| crystal | space group | functional | result |
|---|---|---|---|
| Bi2MgO5 | No. 61 | r2SCAN | electron effective mass me* along the c direction 0.43 m₀; electron effective mass along [100] 0.47 m₀; electron effective mass me* along the b direction 0.51 m₀ |
| LiCoMnO4 | No. 74 | r2SCAN+U | electron effective mass me* along the b direction 0.97 m₀; electron effective mass along [100] 1.6 m₀; electron effective mass me* along the c direction 8.2 m₀ |
| C24H12Br2O6 | P-1 | r2SCAN+rVV10 | electron mass 26° off the [1−11] direction 3.7 m₀; electron mass 19° off the [011] direction 4.0 m₀; electron mass 14° off the [11−1] direction 5.1 m₀ |
| C18H16CdN14O2 | P-1 | r2SCAN+rVV10 | electron mass 13° off the [011] direction 1.4 m₀; conduction-band effective mass at 8° from the a axis 10 m₀; electron mass 15° off the [01−1] direction 50 m₀ |
| Rb2LaHgF8 | No. 2 | r2SCAN | electron effective mass at 8° from the c axis 17 m₀; conduction-band effective mass at 9° from the a axis 28 m₀ |
| C14H28MnN6O4S2 | No. 2 | r2SCAN+rVV10 | electron effective mass at 18° from the c axis 3.3 m₀; me* at 19° from the (010) plane normal 5.1 m₀; conduction-band effective mass at 25° from the a axis 13 m₀ |
| La3AsO6 | No. 36 | r2SCAN | electron effective mass me* along the c direction 3.3 m₀; electron effective mass along [100] 4.2 m₀; electron effective mass me* along the b direction 6.0 m₀ |
| Rb3Mg2I2Br5 | No. 139 | r2SCAN+rVV10 | electron mass m* in the basal (ab) plane 0.35 m₀; electron effective mass me* along the c direction 1.3 m₀ |
| KFePdO4 | No. 10 | r2SCAN+U | electron effective mass along [100] 1.5 m₀; electron effective mass me* along the b direction 1.6 m₀; me* (⊥ ab) 20 m₀ |
| SrZnAsH | No. 129 | r2SCAN | electron mass m* in the basal (ab) plane 0.17 m₀; electron effective mass me* along the c direction 0.90 m₀ |
| Sr6MnN5 | No. 193 | r2SCAN | electron mass m* in the basal (ab) plane 3.4 m₀; electron effective mass me* along the c direction 9.6 m₀ |
| Tl2BaCeF8 | No. 47 | r2SCAN | electron effective mass along [100] 8.2 m₀ |
| Li2MgUS4 | No. 10 | r2SCAN | conduction-band effective mass at 2° from the a axis 1.9 m₀; electron effective mass me* along the b direction 2.5 m₀; electron effective mass me* at 2° from the (001) normal 23 m₀ |
| RbK2IrO2 | No. 58 | r2SCAN | electron effective mass me* along the b direction 12 m₀; electron effective mass along [100] 30 m₀ |
| CuTi3Sn2(PO4)6 | P1 | r2SCAN+U | electron mass 5° off the [1−11] direction 7.5 m₀; electron mass 11° off the [11−1] direction 30 m₀ |
| MnInIBr2 | P21/m | r2SCAN+U+rVV10 | electron effective mass me* along the b direction 0.57 m₀; electron effective mass along [100] 1.2 m₀; me* (⊥ ab) 7.9 m₀ |
| Ag2MnAuCl8 | No. 2 | r2SCAN+U | electron mass 3° off the [1−10] direction 0.37 m₀; electron mass 6° off the [11−1] direction 0.73 m₀; me* along [111] 6.8 m₀ |
| FeP2O7 | No. 2 | r2SCAN+U | electron mass 22° off the [111] direction 39 m₀ |
| CsRbReO4 | No. 82 | r2SCAN+rVV10 | electron mass m* in the basal (ab) plane 7.7 m₀; electron effective mass me* along the c direction 4.3 m₀ |
| Sr2MgAsP | Cmc21 | r2SCAN+rVV10 | electron effective mass along [100] 0.19 m₀; electron effective mass me* along the c direction 0.80 m₀; electron effective mass me* along the b direction 1.0 m₀ |
| SnSi(PO4)2 | C2/m | r2SCAN | electron effective mass me* along the b direction 1.3 m₀; electron effective mass at 12° from the c axis 1.3 m₀; conduction-band effective mass 12° off the bc-plane normal 2.2 m₀ |
| CaIn2P2 | No. 166 | r2SCAN+rVV10 | electron mass m* in the basal (ab) plane 0.36 m₀; electron effective mass me* along the c direction 0.20 m₀ |
| LiScGa2Cl6 | No. 14 | r2SCAN | electron effective mass me* along the c direction 1.9 m₀; electron effective mass me* along the b direction 2.6 m₀; effective electron mass along a* 7.1 m₀ |
| Cs2NaRuCl6 | No. 164 | r2SCAN+rVV10 | electron mass m* in the basal (ab) plane 7.8 m₀ |